When amorphous iron-molybdenum-boron (65 at.% Fe, 11 at.% Mo and 24 at.% B) is calculated with r2SCAN meta-GGA (remark: a learned potential made the glass), the density (d) is 7.646 g/cm3, the average CN is 12.16, the mean bond length is 2.483 Å and the ΔE_form is 0.049 eV per atom.

When amorphous Al82Si18 oxynitride with 50% N is calculated with r²SCAN+rVV10 (remark: a learned potential made the glass), the glass-limit thermal conductivity at 300 K from Cahill's formula is 1.5 W/mK, the Cahill minimum lattice thermal conductivity κ_min at high temperature is 2.1 W/mK, the longitudinal sound speed cL is 8.94 km s⁻¹ and the transverse sound velocity is 5.01 km s⁻¹.

When amorphous Y55Hf45 oxynitride with 27% N is calculated with r²SCAN+rVV10 (remark: a learned potential made the glass), the specific heat capacity in the harmonic approximation at 100 K is 0.143 kJ/(kg K), the specific heat capacity in the harmonic approximation at 150 K is 0.210 kJ/(kg K), the specific heat capacity in the harmonic approximation at 200 K is 0.261 kJ/(kg K), the specific heat capacity in the harmonic approximation at 250 K is 0.298 kJ/(kg K), the specific heat capacity in the harmonic approximation at 300 K is 0.324 kJ/(kg K) and the specific heat capacity in the harmonic approximation at 400 K is 0.356 kJ/(kg K).

When amorphous germanium-antimony-tellurium-selenium (17 at.% Ge, 5 at.% Sb, 61.6 at.% Te and 16.4 at.% Se) is calculated with r²SCAN+D3 (remark: a learned potential made the glass), the theoretical band gap (tail states excluded) is 1.040 eV.

When amorphous Ge41As25Se34 is calculated with r²SCAN with HSE06's shift (remark: a learned potential made the glass), the real part of the refractive index at 1550 nm is 3.962.

We ran HSE06 hybrid DFT on substitutional N on the O site in amorphous Sc2O3 (remark: this method missed its lab check; a learned potential made the glass) and found that its σ of the vertical level E − EV over sites, q = 0 → +1 is 0.26 eV, its σ of the vertical level E − EV over sites, q = 0 → -1 is 0.23 eV and its σ of the vertical level E − EV over sites, q = -1 → 0 is 0.15 eV.

When amorphous Ge3Se2S5 is calculated with r²SCAN+rVV10 (remark: a learned potential made the glass; its conductivities tend to be high), the glass-limit thermal conductivity at 300 K from Cahill's formula is 0.31 W/mK, the Cahill minimum lattice thermal conductivity κ_min at high temperature is 0.31 W/mK, the longitudinal sound speed cL is 2.50 km s⁻¹ and the transverse sound velocity is 1.37 km s⁻¹.

We ran r²SCAN+rVV10 on amorphous Sn50In25Zn25 oxide (remark: a learned potential made the glass) and found that its high-frequency dielectric constant is 4.34 and its relative permittivity εr (static) is 16.2.

We ran HSE06 hybrid DFT on S on Ti's site in amorphous TiO2 (mean over sites) (remark: this method failed its lab check; a learned potential made the glass; the carrier often lies away from the defect) and found that its (+1/+2) level relative to the valence band maximum is 3.35 eV, its (+1/+2) level's depth below the conduction band minimum is 0.89 eV, its (0/+1) level relative to the valence band maximum is 2.78 eV, its (0/+1) level's depth below the conduction band minimum is 1.46 eV, its (-1/0) level relative to the valence band maximum is 3.65 eV and its (-1/0) level's depth below the conduction band minimum is 0.59 eV.

We ran r2SCAN meta-GGA on substitutional Mn on the Si site in amorphous Si2N2O (site-averaged, EF at the VBM, referenced to δ-Mn and elemental Si) (remark: the same calculation in HSE06 failed its lab check in oxides; a learned potential made the glass) and found that its ΔHf of the defect, charge state +1 is 2.96 eV, its ΔHf of the defect, charge state 0 is 3.06 eV, its ΔHf of the defect, charge state -1 is 4.42 eV and its ΔHf of the defect, charge state -2 is 7.34 eV.

When amorphous Hf50Si50 oxide is calculated with r²SCAN with HSE06's shift (remark: a learned potential made the glass), the theoretical Tauc bandgap Eg is 5.897 eV and the real part of the refractive index at 633 nm is 1.788.

We ran r²SCAN+rVV10 on amorphous SiC1.053N0.579 (2.234 g/cc) (remark: a learned potential made the glass; this method failed its lab check; its conductivities tend to be low) and found that its Allen-Feldman thermal conductivity at 600 K is 1.18 W/mK.

We ran r²SCAN+rVV10 on amorphous Hf33.1Lu6.3O30.3N30.3 (remark: a learned potential made the glass; this method failed its lab check; its conductivities tend to be low) and found that its Allen–Feldman thermal conductivity κAF at 300 K is 0.819 W/mK and its thermal diffusivity coefficient at 300 K is 0.334 mm²/s.

When amorphous Hf20.3Al6.2Zr6.2Ti1.7O65.6 is calculated with r²SCAN+rVV10 (remark: a learned potential made the glass), the specific heat capacity in the harmonic approximation at 100 K is 0.132 kJ/(kg K), the specific heat capacity in the harmonic approximation at 150 K is 0.202 kJ/(kg K), the specific heat capacity in the harmonic approximation at 200 K is 0.260 kJ/(kg K), the specific heat capacity in the harmonic approximation at 250 K is 0.304 kJ/(kg K), the specific heat capacity in the harmonic approximation at 300 K is 0.336 kJ/(kg K) and the specific heat capacity in the harmonic approximation at 400 K is 0.378 kJ/(kg K).

When amorphous B59N41 at 3.486 g/cm³ is calculated with r²SCAN+rVV10 (remark: a learned potential made the glass; the glass is under strong stress), the pressure is 42.5 GPa.

We ran r²SCAN+rVV10 on amorphous In92Hf8 oxide (remark: a learned potential made the glass; this method failed its lab check; its conductivities tend to be low) and found that its Allen-Feldman thermal conductivity at 600 K is 0.915 W/mK.